| Crystal | Space group | Functional | Result |
|---|---|---|---|
| AuCrI4 | C2/c, no. 15 | r²SCAN+U+rVV10 | main component V_zz of the EFG tensor at Cr -0.22 ×10²¹ V/m²; EFG asymmetry (Cr) 0.58; magnitude of the Cr quadrupole coupling constant 0.790 MHz; highest ν_NQR(Cr) 0.416 MHz |
| YRhAg2 | I4/mmm, no. 139 | DFT-r2SCAN | mean imaginary dielectric constant ε₂ due to interband transitions at wavelengths of 800 to 2500 nm 17 |